Task: estimate the DFT-r2SCAN result for TiAl4C4 in P-3m1.
Answer: spin polarization of the current (negative for minority spin) 0.00 %, smallest unscreened plasma frequency for any polarisation direction 1.23 eV, largest principal plasma frequency 1.66 eV, bulk resistivity times mean free path, ρ0λ 55.6 10⁻¹⁶ Ω m², resistivity–mean free path product along the most favorable axis 49.2 10⁻¹⁶ Ω m² and resistivity scaling figure of merit ρ0 × λ (worst axis) 75.4 10⁻¹⁶ Ω m²

Q: What does DFT-r2SCAN give for ZrTe5 in Cmcm?
A: The spin polarization of the current (negative for minority spin) is 0.00 %, the smallest unscreened plasma frequency for any polarisation direction is 0.15 eV, the largest principal plasma frequency is 0.91 eV, the bulk resistivity times mean free path, ρ0λ is 510.6 10⁻¹⁶ Ω m², the resistivity–mean free path product along the most favorable axis is 335.2 10⁻¹⁶ Ω m² and the root mean square Fermi velocity is 4.35 10⁵ m/s.

Task: estimate the DFT-r2SCAN result for orthorhombic Pd4GaSn in Pnma, #62.
Answer: spin polarization of the current (negative for minority spin) 0.00 %, smallest unscreened plasma frequency for any polarisation direction 4.42 eV, largest principal plasma frequency 5.38 eV, bulk resistivity times mean free path, ρ0λ 14.5 10⁻¹⁶ Ω m², resistivity–mean free path product along the most favorable axis 11.6 10⁻¹⁶ Ω m² and resistivity scaling figure of merit ρ0 × λ (worst axis) 18.1 10⁻¹⁶ Ω m²

Q: What does DFT-r2SCAN give for orthorhombic LiIr3 in Imm2, #44?
A: The spin polarization of the current (negative for minority spin) is 0.00 %, the smallest unscreened plasma frequency for any polarisation direction is 4.78 eV, the largest principal plasma frequency is 7.77 eV, the bulk resistivity times mean free path, ρ0λ is 7.7 10⁻¹⁶ Ω m², the resistivity–mean free path product along the most favorable axis is 5.5 10⁻¹⁶ Ω m² and the resistivity scaling figure of merit ρ0 × λ (worst axis) is 11.0 10⁻¹⁶ Ω m².

Task: estimate the r²SCAN+rVV10 result for rhombohedral Tl2Sb3Te6 in R-3m, #166.
Answer: spin polarization of the current (negative for minority spin) 0.00 %, root mean square Fermi velocity 3.56 10⁵ m/s, smallest unscreened plasma frequency for any polarisation direction 2.02 eV, bulk resistivity times mean free path, ρ0λ 36.4 10⁻¹⁶ Ω m², resistivity–mean free path product along the most favorable axis 32.9 10⁻¹⁶ Ω m² and resistivity scaling figure of merit ρ0 × λ (worst axis) 46.5 10⁻¹⁶ Ω m²

Task: estimate the r²SCAN+rVV10 result for monoclinic LiTi2S4 in C2/m, #12.
Answer: spin polarization of the current (negative for minority spin) 0.00 %, root mean square Fermi velocity 3.80 10⁵ m/s, smallest unscreened plasma frequency for any polarisation direction 1.16 eV, bulk resistivity times mean free path, ρ0λ 21.3 10⁻¹⁶ Ω m², resistivity–mean free path product along the most favorable axis 13.8 10⁻¹⁶ Ω m² and resistivity scaling figure of merit ρ0 × λ (worst axis) 134.4 10⁻¹⁶ Ω m²

Task: estimate the DFT-r2SCAN result for tetragonal Ba2NbO4 in I4/mmm, #139.
Answer: spin polarization of the current (negative for minority spin) 0.00 %, smallest unscreened plasma frequency for any polarisation direction 0.49 eV, largest principal plasma frequency 3.35 eV, bulk resistivity times mean free path, ρ0λ 29.7 10⁻¹⁶ Ω m², resistivity–mean free path product along the most favorable axis 20.1 10⁻¹⁶ Ω m² and resistivity scaling figure of merit ρ0 × λ (worst axis) 640.3 10⁻¹⁶ Ω m²